Computed values

According to r2SCAN+SOC, Hf at the La position (HfLa) (next to 8 Ag and 6 La) in La5Ag3 [P4/mmm] (1 in 20) has an electronic density of states near the Fermi level (within about 0.4 eV) of 1.129 states/eV per atom.
At the TM level, Au at the Mg position (AuMg) in Mg2Sn2P3As [C2] (1 in 12) (remark: doubtful: it includes the strain energy of another functional's geometry) shows a substitution energy of 2.2 eV.
According to r2SCAN, a EuNiGe3(100) slab [I4mm] (8.6 Å film) has a surface energy σ of 0.9 J/m2.
At the PET-OMAD-S (machine-learned potential) level, Ta2NbWC4 [R3m] (remark: without LO-TO splitting) shows a highest-frequency Γ mode without LO–TO splitting of 701 1/cm.
According to r2SCAN+SOC, Li at the Hg position (LiHg) (site 2 of 3) in Hg3Zn3S4Se2 [Cm] (1 in 9) has a calculated largest spacing between adjacent energy levels near the Fermi level of 0.931 eV and a calculated HOMO-LUMO gap of 0.000 eV.
At the OFR2 level, a neutral O interstitial in SrPtIn4 [P21/m] (24-atom cell) shows an electronic density of states near the Fermi level (within about 0.4 eV) of 0.351 states/eV per atom.
At the BLYP level, a WFe2Al(110) slab [P4/mmm] (12.1 Å film) shows a work function Φ of 4.0 eV.
At the HSE06 level, Co substituting for Fe in Ba3MgFe2O9 [P-3m1] (1 in 6) shows a calculated largest spacing between adjacent energy levels near the Fermi level of 1.022 eV, a calculated HOMO-LUMO gap of 0.000 eV, a net magnetic moment of the simulation cell (spin only) of 3 Bohr magnetons and a maximum local spin moment of 3.156 Bohr magnetons.
According to HSE12s, a neutral vacant O site (VO) in Cs2IrPdO6 [P-3m1] (30-atom cell) (remark: not the ground state) has a calculated largest spacing between adjacent energy levels near the Fermi level of 0.978 eV, a calculated HOMO-LUMO gap of 0.978 eV, a net magnetic moment of the simulation cell (spin only) of 9 Bohr magnetons and a maximum local spin moment of 1.438 Bohr magnetons.
As measured, bulk Ga2O3 (β, C2/m) has a smallest direct gap of 4.9 eV (ARPES). According to HSE06, a Rh2O3(II)-type gallium(III) oxide(010) slab (5.0 Å film) has a calculated minimum direct energy gap of 2.917 eV.
At the HSE12 level, YTa7Se4 [Imm2] (far pair) (remark: doubtful: it includes the strain energy of another functional's geometry) shows an E_int of the pair (< 0 for attraction) of -3.190 eV.
In the lab, undoped Sc2S3 (Fddd) shows a band gap of 2.8 eV. At the HISS level, Sb at the Sc position (SbSc) (site 1 of 2) in scandium sesquisulfide [Fddd] (1 in 16) shows a calculated largest spacing between adjacent energy levels near the Fermi level of 1.946 eV and a calculated HOMO-LUMO gap of 1.946 eV.
According to PBEsol, VWFe2 [P4/mmm] has an a-axis length of 2.742 angstrom, a cell length c of 6.382 angstrom, a density of 11.99 g/cm3, a mean nearest-neighbour distance of 2.446 angstrom and a smallest interatomic separation of 2.376 angstrom.
According to MS-PBEl, Sb substituting for Pd in BaPdCl4 [Pbcn] (1 in 4) (remark: doubtful: it includes the strain energy of another functional's geometry) has a substitution energy of 0.0 eV.
At the HSE12s+SOC level, a thin (11-20)-oriented layer of CaZrP2 (about 9 Å thick (on the ordered crystal's own axes), with Ba for the outermost Ca) (remark: doubtful: the gap is so narrow that the bands may be crossed or inverted) shows a calculated minimum direct energy gap of 0.080 eV.
At the HSE06 level, a neutral Mg vacancy in MgRh2Pt [P4/mmm] (32-atom cell, from the pure elements) (remark: doubtful: it includes the strain energy of another functional's geometry) shows an energy of formation of 3.5 eV.